First-principles data

Cu2Nb in Immm, #71 | PET-OMat-S (machine-learned potential) (remark: doubtful: it relaxed to a cell whose proportions differ from the given one's by over 8%) | lowest zone-center optical phonon frequency (negative if imaginary) 149.2 cm⁻¹
Cu3InSe6 in Cmmm, #65 | MACE-MPA-0 (machine-learned potential) | lowest zone-center optical phonon frequency (negative if imaginary) -39.97 cm⁻¹